* the asymmetric 35.4° grain boundary (1 -4 1)/(-11 -4 5) (Σ27) in fcc Ir: r²SCAN + Landauer transport (remark: this method missed its lab check; a form of nearly equal energy has another resistance) RA product 0.622 fΩ m², mean reflection coefficient for electrons arriving from the (1 -4 1) grain 56.3 %, mean reflection coefficient for electrons arriving from the (-11 -4 5) grain 55.4 %, area-normalized Landauer conductance 0.8981 ×10¹⁵ S/m²